compound  space group  system  functional  remark  result  measured
cubic Hf3N4  I-43d  +3% biaxial strain in the (110) plane  DD-r²SCANH+SOC  -  computed direct gap E_g,dir 1.864 eV  unstrained Hf3N4 (cubic Th3P4 type, I-43d): band gap = 1.8 eV (nearly direct; spectroscopy combined with theory, soft X-ray spectroscopy)
ordered MgS0.25Se0.75  Pmm2  -  HSE06  -  computed direct gap E_g,dir 3.659 eV  -
V2MoO8  Cmm2  uniaxial ε_[100] = +1.5%, ε_⊥ = 0  PBEsol+U  -  computed direct gap E_g,dir 1.643 eV  -
C2H6Cl5TaTe  Cmc2_1  -  r²SCAN+D3(BJ)  -  computed direct gap E_g,dir 2.065 eV  -
BaAgPS4  I-4  -  HSE06  -  computed direct gap E_g,dir 3.651 eV; median of the energy distribution of optical transitions 7.487 eV  -
C20H28Br2O4  P21/c  at 2 GPa  HSEsol  -  computed direct gap E_g,dir 4.832 eV  -
LaAlS3  R-3c  +1.5% [1-100] uniaxial strain  MN15  doubtful: the cells may differ in a second way, such as a distortion that only some of them made, so their differences needn't come from the stated change  computed direct gap E_g,dir 4.091 eV  -
Rb2NiH4  I4/mmm  -  DD-r²SCANH  -  computed direct gap E_g,dir 4.732 eV  -
Ge2Sb2Se5  Cm  uniaxial ε_[100] = +1.5%, ε_⊥ = 0  evGW0@r²SCAN  doubtful  computed direct gap E_g,dir 0.213 eV  -
C12H4Br4O2  P2_1/c  -  r²SCAN0  -  computed direct gap E_g,dir 2.374 eV  -
NbSe2Cl2  -  two-dimensional structure, -2% in-plane uniaxial strain perpendicular to the shortest lattice vector  GW (G₀W₀@r²SCAN)  -  computed direct gap E_g,dir 3.118 eV  -
AlOBr  Pmmn  -  GW (G₀W₀@PBEsol)  -  computed direct gap E_g,dir 6.992 eV  -